Q: What does DFT (r2SCAN) give for NiP2 (space group P21/c)?
A: The mass per unit volume is 4.94 g/cc, the decomposition energy ΔE_d (compound minus competing phases) is 7 meV/atom, the cohesive energy per atom is 4.24 eV atom⁻¹ and the total DOS at the Fermi energy is 0.06 per eV per atom.
Measurements on NiP2 (phase not stated) find a density of 4.7 g/cm³ (synthesised at 65 kbar).

Q: What does DFT-PBE give for rhombohedral Na3BS3 (space group #167)?
A: The mass per unit volume is 1.93 g/cc, the decomposition energy ΔE_d (compound minus competing phases) is 41 meV/atom and the cohesive energy per atom is 3.59 eV atom⁻¹.

Task: estimate the DFT-PBE result for monoclinic CsVCl6 (space group #15).
Answer: mass per unit volume 2.62 g/cc, decomposition energy ΔE_d (compound minus competing phases) -3 meV/atom and cohesive energy per atom 3.15 eV atom⁻¹

Task: estimate the r²SCAN+U result for Co3SCl4 (space group I212121).
Answer: mass per unit volume 2.54 g/cc

Task: estimate the DFT-PBE result for Ti6GaSn (space group P-6m2).
Answer: mass per unit volume 5.72 g/cc, decomposition energy ΔE_d (compound minus competing phases) 15 meV/atom, cohesive energy per atom 4.98 eV atom⁻¹ and total DOS at the Fermi energy 0.74 per eV per atom

Q: What does DFT (r2SCAN) give for cubic Ti2FeNi (space group #225)?
A: The mass per unit volume is 6.54 g/cc, the decomposition energy ΔE_d (compound minus competing phases) is 49 meV/atom, the cohesive energy per atom is 4.94 eV atom⁻¹ and the total DOS at the Fermi energy is 1.13 per eV per atom.

Task: estimate the DFT (r2SCAN) result for tetragonal PtGaAl (space group #129).
Answer: mass per unit volume 9.36 g/cc, cohesive energy per atom 4.85 eV atom⁻¹ and total DOS at the Fermi energy 0.355 per eV per atom

Q: What does DFT (r2SCAN) give for cubic Cs2HgSiF6 (space group #225)?
A: The mass per unit volume is 4.95 g/cc, the decomposition energy ΔE_d (compound minus competing phases) is 72 meV/atom and the cohesive energy per atom is 4.19 eV atom⁻¹.